| Crystal | Space group | System | Functional | Remark | Result |
|---|---|---|---|---|---|
| Co6AlGe | #123 | - | PBEsol+DMFT | - | largest lasting moment of a d shell in the paramagnet 1.635 μB; largest instantaneous moment of a d shell 1.872 μB |
| CuFe2S3 | Pnma | - | PET-OMAD-S (machine-learned potential) | - | volume 15 Å³ per atom |
| BaMg2S3 | #71 | - | mBEEF | - | calculated band gap 2.8 eV |
| VCrPd6 | #123 | point defect Cd_{Pd} (next to 4 Cr and 8 Pd), substituted fraction x = 1/24 | DFT-PBEsol | - | density of states within about 0.4 eV of the Fermi level 0.950 states/eV per atom; spin polarisation near the Fermi level 62.46 %; net spin moment of the cell 15.69 μB; largest spin moment on one atom 3.169 μB |
| In7GaP6As2 | #6 | point defect As_{P}[0] (site 1 of 6), 32-site supercell, all Δμ = 0 relative to the elemental phases | AM05 | doubtful: it includes the strain energy of another functional's geometry | formation energy 0.0 eV |
| Ti4GaC2S | #187 | (11-20) surface plane, 4.7 Å thick | DFT-PBEsol | - | surface energy 2.6 J/m² |
| Au2Sn3 | #194 | (0001) surface plane, 6.6 Å thick | SG4 | - | work function 3.9 eV |
| WPt4 | C2/m | Zn substituting for Pt, 1 in 24 | DFT-HSE06 | doubtful: it includes the strain energy of another functional's geometry | substitution energy -0.8 eV |
| VRuAg2 | P4/nmm | neutral Ru-on-Ag antisite (next to 8 Ag and 4 Ru), 32-atom cell | MS-B86bl | - | density of states within about 0.4 eV of the Fermi level 0.580 states/eV per atom |
| Sc2PdAg | Fm-3m | (110) surface, 4.7 Å film | DFT-PBEsol | - | density of states within about 0.2 eV of the Fermi level 0.987 states/eV per atom |
| Ca5Cu2Cd | #69 | - | TM | - | density of states within about 0.4 eV of the Fermi level 0.703 states/eV per atom |
| AgRh3NiPt4 | #42 | - | DFT-r2SCAN | - | volume 15 Å³ per atom |
| ordered Hf0.6Ti0.4C | #12 | point defect Nb_{Ti}, substituted fraction x = 1/6 | r²SCAN+SOC | - | density of states within about 0.4 eV of the Fermi level 0.149 states/eV per atom |
| Ta3Ru4Al | P4/mmm | (110) surface, 10.8 Å film | MACE-MPA-0 (machine-learned potential) | - | surface energy 2.1 J/m² |
| Ti2MoPd | Fm-3m | - | DFT (LDA) | doubtful: it includes the strain energy of another functional's geometry | formation energy -0.4 eV per atom |
| La2Ni2Ag | #127 | (101) surface plane, 8.5 Å thick | DFT-PBEsol | - | surface energy 1.1 J/m² |
| wolframite InTaO4 | P2/c | Y substituting for In, 1 in 4 | DFT (LDA) | doubtful: it includes the strain energy of another functional's geometry | substitution energy -5.4 eV |
| Rh4PdAl5 | #123 | (110) surface plane, 6.3 Å thick | rev-vdW-DF2 | - | work function 5.0 eV |
| Sc8Ru2Al | #8 | - | r²SCAN+D3(BJ) | - | density of states within about 0.4 eV of the Fermi level 0.746 states/eV per atom |
| CaBe2Ge2-type ThCo2P2 | - | point defect Bi_{P} (4-fold site), substituted fraction x = 1/12 | DFT-r2SCAN | - | lattice constant a 4.082 Å; lattice constant c 9.117 Å; mean distance from the doped site to its 4 nearest neighbours 2.469 Å; change in volume per atom 3.491 % |
| Cu3AlTe4 | P-43m | Sn substituting for Al, 1 in 4 | DFT-r2SCAN | doubtful | substitution energy 1.4 eV |
| ZnHg7Se2Te4S2 | #1 | - | DFT-HSE06 | - | calculated band gap 0.6 eV |
| Ca2Pt2In | C2/c | (010) surface, 11.3 Å film | HISS | - | work function 3.4 eV |
| YAu2Ga2 | #129 | (100) surface plane, 4.3 Å thick | r²SCAN+SOC | doubtful: it includes the strain energy of another functional's geometry | surface energy 1.1 J/m² |